DFT results

Au₂PtPdCa₄P₄ [Imm2, No. 44] | r2SCAN meta-GGA | density ρ: 6.649 g/cm3 | average distance from each atom to its closest neighbor: 2.620 Å | lattice constant a: 4.137 Å | lattice constant b: 16.50 Å | length of lattice vector c: 7.167 Å | mean Pd–neighbor distance (3 nearest neighbors): 2.404 Å
SrNiGeZn₂ [Cmcm, No. 63] | r2SCAN meta-GGA | density ρ: 6.195 g/cm3 | average distance from each atom to its closest neighbor: 2.549 Å | lattice constant a: 6.149 Å | lattice constant b: 9.959 Å | length of lattice vector c: 6.123 Å | Ge-site bond length averaged over the 5 nearest neighbours: 2.583 Å
K2RbLaI6 [R3] | DFT (PBEsol) | density ρ: 3.567 g/cm3 | average distance from each atom to its closest neighbor: 3.255 Å | lattice constant a: 8.709 Å | length of lattice vector c: 22.62 Å | La-site bond length averaged over the 6 nearest neighbours: 3.149 Å
AlGaMgSeSTe₂ [P1, No. 1] | r2SCAN meta-GGA | density ρ: 4.086 g/cm3 | average distance from each atom to its closest neighbor: 2.426 Å | lattice constant a: 5.921 Å | lattice constant b: 5.995 Å | length of lattice vector c: 6.850 Å | mean Se–neighbor distance (3 nearest neighbors): 2.481 Å
Ta₆CN₅ [P6̄m2, No. 187] | r2SCAN meta-GGA | density ρ: 14.86 g/cm3 | average distance from each atom to its closest neighbor: 2.218 Å | lattice constant a: 2.954 Å | length of lattice vector c: 17.27 Å | Ta-site bond length averaged over the 6 nearest neighbours: 2.232 Å
RuSi [P4/nmm, No. 129] | DFT (PBEsol) | density ρ: 8.233 g/cm3 | average distance from each atom to its closest neighbor: 2.394 Å | lattice constant a: 3.077 Å | length of lattice vector c: 5.503 Å | Ru-site bond length averaged over the 6 nearest neighbours: 2.504 Å; vs experiment: RuSi (FeSi type, P213): density 8.25 g/cm³
PtSe6Br2 [P-1] | r2SCAN+rVV10 | density ρ: 5.660 g/cm3 | average distance from each atom to its closest neighbor: 2.379 Å | lattice constant a: 4.471 Å | lattice constant b: 7.558 Å | length of lattice vector c: 8.026 Å | Pt-site bond length averaged over the 4 nearest neighbours: 2.424 Å
BaZrAs2O8 [P-3] | HSE06 hybrid DFT | density ρ: 4.332 g/cm3 | average distance from each atom to its closest neighbor: 1.814 Å | lattice constant a: 5.409 Å | length of lattice vector c: 7.661 Å | Zr-site bond length averaged over the 6 nearest neighbours: 2.066 Å
Ga₄Au₄ZrHfBa₂ [Imm2, No. 44] | r2SCAN meta-GGA | density ρ: 9.721 g/cm3 | average distance from each atom to its closest neighbor: 2.805 Å | lattice constant a: 4.482 Å | lattice constant b: 15.77 Å | length of lattice vector c: 7.785 Å | mean Hf–neighbor distance (12 nearest neighbors): 2.964 Å
KAlO2 [Pna21] | HSE06 hybrid DFT | density ρ: 2.780 g/cm3 | average distance from each atom to its closest neighbor: 2.002 Å | lattice constant a: 5.531 Å | lattice constant b: 7.683 Å | length of lattice vector c: 5.514 Å | K-site bond length averaged over the 4 nearest neighbours: 2.745 Å
CoFe₂Mn [I4/mmm, No. 139] | DFT (PBEsol) (remark: doubtful) | density ρ: 8.890 g/cm3 | average distance from each atom to its closest neighbor: 2.454 Å | lattice constant a: 3.471 Å | length of lattice vector c: 6.994 Å | Co-site bond length averaged over the 12 nearest neighbours: 2.461 Å
GaAlNa₂Se₄ [I4̄2m, No. 121] | r2SCAN meta-GGA | density ρ: 4.114 g/cm3 | average distance from each atom to its closest neighbor: 2.607 Å | lattice constant a: 7.628 Å | length of lattice vector c: 6.362 Å | mean Al–neighbor distance (4 nearest neighbors): 2.413 Å | mean Ga–neighbor distance (4 nearest neighbors): 2.430 Å
SnGe₃Se₈ [C2, No. 5] | DFT (PBEsol) | density ρ: 4.811 g/cm3 | average distance from each atom to its closest neighbor: 2.386 Å | lattice constant a: 8.261 Å | lattice constant b: 9.784 Å | length of lattice vector c: 8.271 Å | lattice angle β of the conventional cell: 90.02 deg
Cu3In [Pm-3m] | r2SCAN meta-GGA | density ρ: 9.148 g/cm3 | average distance from each atom to its closest neighbor: 2.696 Å | lattice constant a: 3.813 Å | Cu-site bond length averaged over the 12 nearest neighbours: 2.696 Å
AlScCu₂Cl₈ [C2, No. 5] | r2SCAN meta-GGA | density ρ: 2.579 g/cm3 | average distance from each atom to its closest neighbor: 2.234 Å | lattice constant a: 7.785 Å | lattice constant b: 10.23 Å | length of lattice vector c: 7.804 Å | lattice angle β of the conventional cell: 90.16 deg
Cd₂ZnNi₂Pd [I4mm, No. 107] | r2SCAN meta-GGA | density ρ: 9.859 g/cm3 | average distance from each atom to its closest neighbor: 2.627 Å | lattice constant a: 4.118 Å | length of lattice vector c: 20.42 Å | mean Zn–neighbor distance (13 nearest neighbors): 2.752 Å | mean Cd–neighbor distance (13 nearest neighbors): 2.806 Å
AuScO₂ [P6₃/mmc, No. 194] | r2SCAN meta-GGA | density ρ: 8.241 g/cm3 | average distance from each atom to its closest neighbor: 2.063 Å | lattice constant a: 3.237 Å | length of lattice vector c: 12.17 Å | Au-site bond length averaged over the 2 nearest neighbours: 2.044 Å
HgMgS₂ [P3m1, No. 156] | HSE06 hybrid DFT | density ρ: 4.932 g/cm3 | average distance from each atom to its closest neighbor: 2.491 Å | lattice constant a: 4.112 Å | length of lattice vector c: 19.93 Å | Mg-site bond length averaged over the 4 nearest neighbours: 2.473 Å
Al₂InRe [I4/mmm, No. 139] | DFT (PBEsol) | density ρ: 9.208 g/cm3 | average distance from each atom to its closest neighbor: 2.822 Å | lattice constant a: 4.018 Å | length of lattice vector c: 7.929 Å | Re-site bond length averaged over the 12 nearest neighbours: 2.829 Å
Au₅SiP [P4/mmm, No. 123] | r2SCAN meta-GGA | density ρ: 13.94 g/cm3 | average distance from each atom to its closest neighbor: 2.688 Å | lattice constant a: 4.262 Å | length of lattice vector c: 6.848 Å | average Au-site bond length (first coordination sphere): 2.892 Å
AlGa₄ScAs₆ [P3m1, No. 156] | r2SCAN meta-GGA | density ρ: 4.681 g/cm3 | average distance from each atom to its closest neighbor: 2.469 Å | lattice constant a: 4.036 Å | length of lattice vector c: 20.12 Å | As-site bond length averaged over the 4 nearest neighbours: 2.488 Å
LaAu2Al [R-3m] | r2SCAN meta-GGA | density ρ: 10.23 g/cm3 | average distance from each atom to its closest neighbor: 2.794 Å | lattice constant a: 4.413 Å | length of lattice vector c: 16.16 Å | Au-site bond length averaged over the 10 nearest neighbours: 2.995 Å
HgCd3ZnTe5 [R3m] | r2SCAN meta-GGA | density ρ: 6.071 g/cm3 | average distance from each atom to its closest neighbor: 2.782 Å | lattice constant a: 4.574 Å | length of lattice vector c: 56.20 Å | Hg-site bond length averaged over the 4 nearest neighbours: 2.829 Å
ZnSn₂Pb₂Te₅ [P3m1, No. 156] | r2SCAN meta-GGA | density ρ: 6.723 g/cm3 | average distance from each atom to its closest neighbor: 2.953 Å | lattice constant a: 4.486 Å | length of lattice vector c: 19.21 Å | Zn-site bond length averaged over the 2 nearest neighbours: 2.690 Å